Simulation summary

| crystal | symmetry | method | result | experiment |
|---|---|---|---|---|
| InMoTi₂ | Fm-3m | r2SCAN meta-GGA | ρ_calc 7.43 g/cm³; ΔE vs. competing phases 96 meV/atom; cohesive energy (E_coh) 4.55 eV/atom; DOS at EF 0.70 per eV per atom | - |
| ferroelectric orthorhombic hafnium oxide | - | r2SCAN meta-GGA | ρ_calc 10.47 g/cm³; ΔE vs. competing phases 20 meV/atom; cohesive energy (E_coh) 7.80 eV/atom | HfO2 (phase not stated): density = 10.01 g/cm³, cohesive energy = 7.815 eV per atom (heats of formation) |
| Sb₈Te₉ | R-3m | r2SCAN+D4 | ρ_calc 6.32 g/cm³; ΔE vs. competing phases -1 meV/atom; DOS at EF 0.01 per eV per atom | - |
| Sc2TaC2 | P-3m1 | r2SCAN meta-GGA | ρ_calc 6.79 g/cm³; ΔE vs. competing phases -56 meV/atom; cohesive energy (E_coh) 6.99 eV/atom; DOS at EF 0.29 per eV per atom | - |
| Ti3InH | Pm-3m | r2SCAN meta-GGA | ρ_calc 5.92 g/cm³; ΔE vs. competing phases -16 meV/atom; cohesive energy (E_coh) 4.09 eV/atom; DOS at EF 0.86 per eV per atom | - |
| Li2TiN2 | P-3m1 | r2SCAN meta-GGA | ρ_calc 3.41 g/cm³; ΔE vs. competing phases 22 meV/atom; cohesive energy (E_coh) 4.71 eV/atom | - |
| TiSn2O4 | P42/mbc | r2SCAN+rVV10 | ρ_calc 5.47 g/cm³; ΔE vs. competing phases 28 meV/atom; cohesive energy (E_coh) 5.58 eV/atom | - |
| AsSb₄Te₇ | P-3m1 | rev-vdW-DF2 | ρ_calc 6.39 g/cm³; ΔE vs. competing phases 35 meV/atom; DOS at EF 0.48 per eV per atom | - |
| Ni2Ge | P63/mmc | r2SCAN meta-GGA | ρ_calc 9.14 g/cm³; ΔE vs. competing phases 33 meV/atom; cohesive energy (E_coh) 4.62 eV/atom; DOS at EF 0.60 per eV per atom | - |
| Au₆CuZn₂ | P4₂/mnm | r2SCAN meta-GGA | ρ_calc 15.85 g/cm³; ΔE vs. competing phases 2 meV/atom; cohesive energy (E_coh) 3.18 eV/atom; DOS at EF 0.27 per eV per atom | - |
| α-zinc orthovanadate | - | r2SCAN meta-GGA | ρ_calc 4.91 g/cm³; ΔE vs. competing phases 0 meV/atom; cohesive energy (E_coh) 4.96 eV/atom | density = 5000 kg/m³ |
| AgAl₃As₂Te₂ | Cm | r2SCAN meta-GGA | ρ_calc 4.65 g/cm³; ΔE vs. competing phases 84 meV/atom; cohesive energy (E_coh) 3.44 eV/atom | - |
| Li3LuBr6 | C2 | r2SCAN meta-GGA | ρ_calc 4.30 g/cm³; ΔE vs. competing phases 6 meV/atom; cohesive energy (E_coh) 3.58 eV/atom | - |
| P₂YbZn₂ | P-3m1 | r2SCAN meta-GGA | ρ_calc 6.62 g/cm³; ΔE vs. competing phases -77 meV/atom; cohesive energy (E_coh) 3.22 eV/atom; DOS at EF 0.17 per eV per atom | - |
| Al₂BiSb | P-4m2 | r2SCAN+rVV10 | ρ_calc 5.24 g/cm³; ΔE vs. competing phases 17 meV/atom; cohesive energy (E_coh) 3.31 eV/atom | - |
| CoTa₂ | I4/mcm | r2SCAN meta-GGA | ρ_calc 15.23 g/cm³; ΔE vs. competing phases -39 meV/atom; cohesive energy (E_coh) 7.06 eV/atom; DOS at EF 0.80 per eV per atom | - |
| Nb4SiC2 | Cmcm | r2SCAN meta-GGA | ρ_calc 7.37 g/cm³; ΔE vs. competing phases 51 meV/atom; cohesive energy (E_coh) 7.18 eV/atom; DOS at EF 0.36 per eV per atom | - |
| AgLiO | I4/mmm | r2SCAN meta-GGA | ρ_calc 5.49 g/cm³; ΔE vs. competing phases -6 meV/atom; cohesive energy (E_coh) 3.55 eV/atom | - |
| K2Ta3Cl9 | C2/m | r2SCAN meta-GGA | ρ_calc 4.29 g/cm³; ΔE vs. competing phases -33 meV/atom; cohesive energy (E_coh) 4.41 eV/atom | - |
| Ni3Bi2S2 | C2/m | r2SCAN+rVV10 | ρ_calc 8.66 g/cm³; ΔE vs. competing phases -15 meV/atom; cohesive energy (E_coh) 4.02 eV/atom; DOS at EF 0.30 per eV per atom | Ni3Bi2S2 (parkerite, Pmc21): density = 8.4 g/cm³ |
| Na₂O₄SnZn | P2/m | r2SCAN meta-GGA | ρ_calc 5.35 g/cm³; ΔE vs. competing phases 32 meV/atom; cohesive energy (E_coh) 4.10 eV/atom | - |
| Bi₄O₁₉Ru₆ | P1 | r2SCAN meta-GGA | ρ_calc 8.00 g/cm³; ΔE vs. competing phases 77 meV/atom; cohesive energy (E_coh) 4.62 eV/atom | - |
| CsAu2In2 | I4/mmm | r2SCAN meta-GGA | ρ_calc 8.86 g/cm³; ΔE vs. competing phases 87 meV/atom; cohesive energy (E_coh) 2.74 eV/atom; DOS at EF 0.53 per eV per atom | - |
| Mn₂O₅V | Pnma | r2SCAN+U | ρ_calc 4.06 g/cm³; ΔE vs. competing phases 36 meV/atom | - |
| Fe7Ni2 | C2/m | r2SCAN meta-GGA | ρ_calc 8.08 g/cm³; ΔE vs. competing phases 27 meV/atom; cohesive energy (E_coh) 4.70 eV/atom; DOS at EF 0.78 per eV per atom | - |
| Cu2ZnO4 | I41/amd | r2SCAN meta-GGA | ρ_calc 5.57 g/cm³; ΔE vs. competing phases 36 meV/atom; cohesive energy (E_coh) 3.84 eV/atom | - |
| stannite Ag₂CdGeSe₄ | - | r2SCAN meta-GGA | ρ_calc 5.62 g/cm³; ΔE vs. competing phases 10 meV/atom; cohesive energy (E_coh) 2.97 eV/atom | - |
| Y2FeCo2 | Cmce | r2SCAN meta-GGA | ρ_calc 6.45 g/cm³; ΔE vs. competing phases 78 meV/atom; cohesive energy (E_coh) 4.53 eV/atom; DOS at EF 0.68 per eV per atom | - |
| Zr2Zn2In | Cmmm | r2SCAN meta-GGA | ρ_calc 7.53 g/cm³; ΔE vs. competing phases -15 meV/atom; cohesive energy (E_coh) 3.76 eV/atom; DOS at EF 0.45 per eV per atom | - |
| MgMnTe₂ | P-4m2 | r2SCAN meta-GGA | ρ_calc 4.26 g/cm³; ΔE vs. competing phases 14 meV/atom; cohesive energy (E_coh) 3.19 eV/atom | - |
| NiHfBr6 | P-31c | r2SCAN+U | ρ_calc 4.90 g/cm³; ΔE vs. competing phases 1 meV/atom | - |
| hafnium pyrovanadate | Pa-3 | r2SCAN+U | ρ_calc 3.73 g/cm³; ΔE vs. competing phases -39 meV/atom | - |